DFT results

| crystal | space group | system | functional | remark | result |
|---|---|---|---|---|---|
| orthorhombic O1 Si1 Sr3 | Imma, #74 | - | DFT (r2SCAN) | - | mean electron effective mass 0.13 electron masses |
| 2H-MoTe2 | P63/mmc | +1.2% shear strain between [11-20] and [0001] | r2SCAN+rVV10 | - | mean distance to the nearest neighbour 2.719 Å; shortest distance from Mo to its first shell of neighbours 2.719 Å; longest distance from Mo to its first shell of neighbours 2.722 Å |
| hexagonal Al1 C1 Nb1 Zr1 | P63mc, #186 | - | r2SCAN+SOC | - | formation energy -0.71 eV per atom |
| rhombohedral Ga2 Se2 Te1 | R3m, #160 | on the lattice of Sb2Se2Te | r2SCAN+rVV10 | without LO-TO splitting | highest zone-center phonon frequency 192 cm⁻¹ |
| rhombohedral ordered Mg0.25Hg0.75S0.5Te0.5 | R3m, #160 | +2% biaxial strain in the (0001) plane | DFT-PBEsol | without LO-TO splitting | highest zone-center phonon frequency 268 cm⁻¹ |
| tetragonal Cu1 In2 Ni1 | P4/mmm, #123 | on the lattice of Mg2NiCu | r2SCAN+rVV10 | - | density of states within about 0.2 eV of the Fermi level 0.220 states/eV per atom; mean Fermi velocity 10.84 10⁵ m/s |
| AgHg2GaTe4 | I-42m | -2.4% biaxial strain in the (001) plane | DFT (r2SCAN) | - | lattice constant a 6.308 Å; lattice constant c 13.06 Å; density 6.958 g/cm³; mean distance to the nearest neighbour 2.702 Å; shortest distance from Te to its first shell of neighbours 2.638 Å; longest distance from Te to its first shell of neighbours 2.828 Å |
| cubic Cu1 Pt1 Y2 | Fm-3m, #225 | - | DFT (r2SCAN) | without LO-TO splitting | highest zone-center phonon frequency 178 cm⁻¹ |